Mo(CO)6/H2 thermal ALD process for Mo on Mo(321), doses: 10 Pa for 2 s then 100 Pa for 10 s, with 5 s purges by a mean-field microkinetic model on optB88-vdW//rev-vdW-DF2 (worse than guessing on published processes) (remark: this model missed its lab check; every site acts as a step edge in the model; the model has no sink for the precursor's carbon, so any that stays limits growth; saturation is unsure, as dense layers rebuild the surface; unlimited, CVD-like growth from an endless supply of gas, with solid C favoured) → net Mo GPC at 400 °C 3100 atoms/nm²
thermally activated (plasma-free) ALD of MoSi2 on tetragonal MoSi2(112) with Si termination, exposures in the order MoO2Br2, SiH4, H2, doses: 10 Pa for 2 s then 100 Pa for 10 s then 100 Pa for 10 s, with 5 s purges by a mean-field microkinetic model on r²SCAN+rVV10//rev-vdW-DF2 (worse than guessing on published processes) (remark: this model missed its lab check; some by-products' volatility is assumed; saturation is unsure, as dense layers rebuild the surface; no growth of MoSi2, with solid SiO2 favoured; that may be false, as this functional puts deposition too far uphill) → net Mo GPC at 200 °C 0.00 atoms/nm², net Si GPC at 200 °C 0.00 atoms/nm², net Mo GPC at 300 °C 0.00 atoms/nm², net Si GPC at 300 °C 0.00 atoms/nm², net Mo GPC at 400 °C 0.00 atoms/nm², net Si GPC at 400 °C 0.00 atoms/nm²
thermally activated (plasma-free) ALD of Mo3Si on Mo3Si(110) with Si termination, half-cycles in the order Mo(PF3)6, Si2H6, doses: 10 Pa for 2 s then 100 Pa for 10 s, with 5 s purges by a mean-field microkinetic model on rev-vdW-DF2 (worse than guessing on published processes) (remark: this model missed its lab check; no growth of Mo3Si; that may be false, as this functional puts deposition too far uphill) → net Mo GPC at 100 °C 0.00 atoms/nm², net Si GPC at 100 °C 0.00 atoms/nm², net Mo GPC at 200 °C 0.00 atoms/nm², net Si GPC at 200 °C 0.00 atoms/nm², net Mo GPC at 300 °C 0.00 atoms/nm², net Si GPC at 300 °C 0.00 atoms/nm²